Simulation summary

Task: estimate the r²SCAN result for a scandium atom occupying a gallium lattice site in wurtzite GaN in P63mc (net charge 0 e).
Answer: Bader charge of N (mean over 4 atoms 2.1 Å from the defect's centre) -1.67 e, Bader charge of N (one atom 3.2 Å from the defect's centre) -1.62 e, Bader charge of Ga (mean over 10 atoms 3.2 Å from the defect's centre) 1.61 e, Bader charge of N (mean over 2 atoms 3.7 Å from the defect's centre) -1.62 e and Bader charge of Ga (one atom 5.1 Å from the defect's centre) 1.61 e

Task: estimate the r²SCAN result for Hf on Al's site next to Sc on Al's site in wurtzite AlN in P63mc (charge +1).
Answer: Bader charge of N (one atom 3.5 Å from the defect's centre) -2.19 e, Bader charge of Al (one atom 3.7 Å from the defect's centre) 2.40 e, Bader charge of Al (one atom 4.1 Å from the defect's centre) 2.40 e, Bader charge of N (one atom 4.2 Å from the defect's centre) -2.39 e, Bader charge of Al (mean over 2 atoms 4.4 Å from the defect's centre) 2.40 e and Bader charge of Al (one atom 6.1 Å from the defect's centre) 2.40 e

Q: What does r2SCAN on r2SCAN+rVV10 geometries give for a surface N atom (bonded to 2 Si, and to C of the adsorbate; 0.3 Å below the adsorbate-free surface's top heavy atom; one of 2 alike) beside intact adsorbed hexafluoroacetylacetone (enol) on bare β-Si3N4(0001) (coverage 0.67 per nm²) (remark: the surface is metastable, as it has a lower form; at best metastable, as a reacted form is lower)?
A: The Bader charge of N (ground state) is -1.88 e, the Bader charge of N (with the core hole, counting its charge) is -1.51 e and the range of the initial-state N 1s shifts over the like atoms (highest less lowest) is 0.29 eV.

Task: estimate the r²SCAN result for a magnesium atom occupying a boron lattice site neighboring an interstitial hydrogen atom in h-BN (experimental lattice constants, q = 0).
Answer: Bader charge of N (one atom 3.5 Å from the defect's centre) -2.22 e, Bader charge of B (one atom 3.5 Å from the defect's centre) 2.20 e and Bader charge of B (mean over 2 atoms 3.7 Å from the defect's centre) 2.21 e

Task: estimate the r2SCAN on r2SCAN+rVV10 geometries result for an N atom (in C9H17N2Zr; bonded to 2 C and Zr; N-C 1.45 Å, N-Zr 2.10 Å) of the adsorbed product of the step O-H* + ZrCp(NMe2)3 → O-Zr(C5H5)(NMe2)2* + HNMe2 on hydroxylated m-HfO2(-111) with 2.3 terminal OH, 2.3 bridging OH and 2.3 H2O per nm² (at a coverage of 0.76/nm²) (remark: the product may have lower forms).
Answer: Bader charge of N (ground state) -1.28 e, Bader charge of N (with the core hole, counting its charge) -1.20 e and adsorbate's gain of Bader electrons with the core hole (which overstates the charge transfer) 0.12